* tetragonal SnIn2CdP4 in #111: r²SCAN+rVV10 net magnetic moment μ 0.00 μ_B/atom